{"formula": "Sr₂PtTiO₅ (strontium platinum titanium oxide)", "sg": "Pmm2", "xc": "HSE", "formation energy [eV/atom]": -2.55}
{"formula": "Ta₂BAs", "sg": "P6₃/mmc", "xc": "r2SCAN+rVV10", "formation energy [eV/atom]": -0.78}